Computed values

| Crystal | Symmetry | Method | Remark | Magnetic moment per atom [Bohr magnetons per atom] | measured |
|---|---|---|---|---|---|
| Cu5 Ga2 Ni1 S8 | Imm2, no. 44 | DFT (r2SCAN) | - | 0.00 | - |
| Cr1 Mo1 O3 | R-3, no. 148 | r2SCAN+U | - | 0.00 | - |
| ReCuAl2 | I-4m2 | DFT (r2SCAN) | - | 0.00 | - |
| Al1 Co3 Na2 Ni2 O12 | P31m, no. 157 | DFT (r2SCAN) | the magnetic order is undecided | 0.10 | - |
| Mg4VO5 | I4/mmm | r2SCAN+U | - | 0.00 | - |
| Ag1 Ge1 Li1 Mg1 Te4 | I-4, no. 82 | DFT (r2SCAN) | - | 0.00 | - |
| BaCeO3 | R-3 | DFT (r2SCAN) | - | 0.00 | - |
| Cu2 Fe6 Ho3 Sn4 | P63mc, no. 186 | DFT (PBEsol) | 4f moments left out | 0.00 | - |
| Nb6 Sb1 Si1 | F4132, no. 210 | DFT (r2SCAN) | - | 0.00 | - |
| TaVN3 | Pnma | DFT (r2SCAN) | - | 0.00 | - |
| Ir1 O4 Sr2 | P-62m, no. 189 | DFT (r2SCAN) | the magnetic order is undecided | 0.05 | Ir1 O4 Sr2 (I41/acd): saturation moment per atom = 0.0071 μB (polycrystal, 5 K, weak ferromagnet, moment at 70 kOe, vibrating sample magnetometer) |
| Al2 N3 Sc1 | Pmn21, no. 31 | DFT (r2SCAN) | - | 0.00 | - |
| BeAl4B7 | P-6m2 | DFT (r2SCAN) | - | 0.00 | - |
| Ag2 Au1 Na3 S3 | Pnma, no. 62 | r2SCANh | - | 0.00 | - |
| Mg2 O8 Pt3 | C2/m, no. 12 | DFT (r2SCAN) | - | 0.00 | - |
| Ir1 Se1 Te1 | Pnma, no. 62 | r2SCAN+rVV10 | - | 0.00 | - |
| SnICl | Pmn21 | rev-vdW-DF2 | - | 0.00 | - |
| Mg7 Sb2 Sn2 | Fd-3m, no. 227 | r2SCAN+rVV10 | - | 0.00 | - |
| Li3 Rh3 Si1 Sn2 Zr3 | Imm2, no. 44 | r2SCAN+rVV10 | - | 0.00 | - |
| Co3 Ge2 Mg1 | P6/mmm, no. 191 | DFT (r2SCAN) | - | 0.00 | - |
| Be3 Co1 Se4 | I-42m, no. 121 | DFT (r2SCAN) | - | 0.00 | - |
| Co2 Fe3 Sn1 | P-3m1, no. 164 | DFT (r2SCAN) | - | 1.89 | - |
| Ru2 Te5 Zn1 | Imm2, no. 44 | r2SCAN+rVV10 | - | 0.00 | - |
| Sr2YBiO6 | P21/c | DFT (r2SCAN) | - | 0.00 | - |